{"compound": "non-crystalline InGaZnO₄", "system": "Zn atom (neighbours O at 1.92, 2.08 and 2.13 Å; H at 1.63 Å; nearest metal Ga at 3.14 Å; 1.63 Å from the defect) at interstitial H (charge -1; as H on metal; nearest metals Zn at 1.6 Å, Ga at 1.9 Å, Zn at 2.7 Å, Zn at 3.0 Å and Zn at 3.6 Å)", "method": "LAK ΔSCF on r²SCAN geometries", "remark": "not checked against measurements; a learned potential made the glass; usually not the lowest form at this charge; without the cell's charged background, about 0.2 eV higher per unit of positive charge", "core-level Zn 2p binding-energy shift (relative to its element's mean in the defect-free film) [eV]": 0.05}